Simulation summary

Calculations on GaAl2Sb3 in Cc with r2SCAN+rVV10 yield a calculated widest gap near the Fermi level of 1.253 eV and a calculated gap between filled and empty levels of 1.253 eV. With LDA, we obtain for silver metaborate in C2/c (remark: doubtful: it includes the strain energy of another functional's geometry) an energy of formation of -1.7 eV/atom.